compound, space group, method, result
magnesium indium gallium sulfide (MgInGaS4), Imma, r2SCAN, modulus of rigidity (G) 38.2 GPa; Young's modulus E 99.0 GPa; Poisson ratio 0.29; density ρ 3.89 g/cc; modulus of hydrostatic compression 80.4 GPa; universal anisotropy index A^U 0.58
Mg6Sb2PN, Fm-3m, r2SCAN, principal EFG component V_zz at the Mg site -3.85 ×10²¹ V/m²; asymmetry parameter η of the Mg EFG tensor 0.00; magnitude of the Mg quadrupole coupling constant 18.5 MHz; highest zero-field quadrupole resonance frequency of the Mg nuclei 5.55 MHz; principal EFG component V_zz at the Sb site 0.00 ×10²¹ V/m²; principal EFG component V_zz at the P site 0.00 ×10²¹ V/m²
ScAu2Zn intermetallic, P4/mmm, r2SCAN, Sc 3d electron count per atom (filled states) 1.9; Sc 3d-band center vs. E_F (occupied states) -2.63 eV; Au 5d electron count per atom (filled states) 9.7; Au 5d-band center vs. E_F (occupied states) -5.14 eV; Zn 3d electron count per atom (filled states) 10; Zn 3d-band center vs. E_F (occupied states) -7.80 eV
lanthanum gallium tin germanide (LaGaSnGe), Pmmm, r2SCAN, modulus of rigidity (G) 38.0 GPa; Young's modulus E 95.4 GPa; Poisson ratio 0.25; density ρ 6.98 g/cc; modulus of hydrostatic compression 64.7 GPa; universal anisotropy index A^U 0.16
AgSeH, Ama2, r²SCAN shifted to the HSE06 gap, refractive index n (λ → ∞) 2.41; electronic dielectric constant 5.82; refractive index at 589 nm 2.59; static electronic birefringence 0.070; 589 nm birefringence 0.298; energy at which direct absorption first reaches 1 per micrometre 1.33 eV
lanthanum manganese americium oxide (La3Mn4AmO12), Pm, HSE06, calculated lowest direct bandgap 0.40 eV
indium zirconium selenide (InZrSe2), C2/m, r²SCAN+rVV10, plasma frequency ω_p 3.92 eV; rms band velocity at the Fermi level 5.61 ×10⁵ m/s; product of resistivity and mean free path 18.6 ×10⁻¹⁶ Ω m²; minimum unscreened plasma frequency 1.86 eV; maximum Drude plasma frequency 4.88 eV; ρλ product along the best axis 12.5 ×10⁻¹⁶ Ω m²
scandium titanium selenide (ScTi2Se4), C2/m, r2SCAN, elastic constant C11 119 GPa; elastic constant C12 38.6 GPa; elastic constant C13 42.8 GPa; elastic constant C22 125 GPa; elastic constant C23 36.9 GPa; elastic constant C33 122 GPa
Y2CoIrGa intermetallic, Imm2, r2SCAN, mean atomic volume 19 Å3/atom
calcium lanthanum copper oxide (CaLaCu2O5), P4/mmm, HSE06, calculated lowest direct bandgap 1.32 eV
GdLuCu2O2S2, P4mm, r2SCAN, average spin moment per Gd atom including induced moments 7 μ_B
gallium chromium sulfide (GaCr5S8), Cm, r2SCAN, band-gap shift per unit pressure -20.7 meV/GPa; calculated volume deformation potential of the band gap a_V 1.05 eV; calculated volume deformation potential of the minimum direct band gap 1.54 eV; d ln M/d ln V 0.29; modulus of hydrostatic compression 50.4 GPa
Na2AgF6, P21/c, r2SCAN, K/μ 1.63; longitudinal acoustic velocity 3.23 km s⁻¹; shear wave velocity 1.88 km s⁻¹; average sound velocity 2.08 km s⁻¹; Debye temperature 257 K; minimum lattice thermal conductivity 0.67 W/m-K
Sr2Au intermetallic, Pnnm, r2SCAN, Fermi-level density of states 0.55 per eV per atom
manganese rhodium antimonide (MnRhSb6), C2/m, HSE06, calculated E_gap 0.0 eV
RhPtSn2 intermetallic, P-3m1, r2SCAN, Rh 4d partial density of states at the Fermi level per eV per Rh atom 0.41; Pt 5d partial density of states at the Fermi level per eV per Pt atom 0.19; Sn 5s partial density of states at the Fermi level per eV per Sn atom 0.056; Sn 5p partial density of states at the Fermi level per eV per Sn atom 0.35
HgSb2Se4, C2/m, r²SCAN+rVV10, average Bader volume of Hg 25.1 Å³; average Bader volume of Sb 24.1 Å³; average Bader volume of Se 30.5 Å³
Cs2ZrBr5Cl, I4mm, r²SCAN+rVV10, Bader partial charge averaged over Cs sites 0.86 e; Bader partial charge averaged over Zr sites 2.31 e; Bader partial charge averaged over Br sites -0.67 e; Bader partial charge averaged over Cl sites -0.70 e
scandium platinum silicide (Sc2Pt5Si3), Cmc2_1, r2SCAN, shortest Pt–Si distance 2.34 angstrom; shortest Sc–Pt distance 2.83 angstrom
AgXeF9, I4/m, r²SCAN+rVV10, effective mass of electrons 20.00 m0
Mg3Au4Al4, Immm, r2SCAN, mean atomic volume 18 Å3/atom
bismuth nickel tin oxide (BiNi2SnO6), R3, HSE06, calculated E_gap 0.8 eV
K2NaCrH6, Fm-3m, r2SCAN, principal EFG component V_zz at the K site 0.00 ×10²¹ V/m²; principal EFG component V_zz at the Na site 0.00 ×10²¹ V/m²; principal EFG component V_zz at the Cr site 0.00 ×10²¹ V/m²; principal EFG component V_zz at the H site 0.73 ×10²¹ V/m²; asymmetry parameter η of the H EFG tensor 0.00; magnitude of the H quadrupole coupling constant 0.050 MHz
rubidium barium osmium oxide (Rb2BaOs2O7), I4/mmm, r2SCAN, Bader partial charge averaged over Rb sites 0.86 e; Bader partial charge averaged over Ba sites 1.59 e; Bader partial charge averaged over Os sites 2.30 e; Bader partial charge averaged over O sites -1.13 e